Calculations on orthorhombic Cu₂AlF₅ in #71 with PET-MAD-S 1.6 (machine-learned potential) (remark: without LO-TO splitting) yield a highest zone-center phonon frequency of 704 cm-1. With MACE-MPA-0 (machine-learned potential), we obtain for monoclinic Pd₆Mn₅Fe in #12 (remark: not the ground state) a lowest optical phonon at the zone centre (negative if imaginary) of 66.66 cm⁻¹. Calculations on monoclinic Na₆AsPS₈ in #6 (-1% uniaxial strain parallel to [001]) with r2SCAN (remark: doubtful) yield a hole mass (harmonic mean over directions) of 2.794 m_e. With HSE06, we obtain for orthorhombic Sr₂GeO₄ in #70 a computed smallest direct gap of 5.322 eV.